Formula; Space group; Method; Remark; Lowest optical phonon at the zone centre (negative if imaginary) [cm⁻¹]
CaO6SrTi2; Amm2; rigid-ion Morse (force field); doubtful; 107.5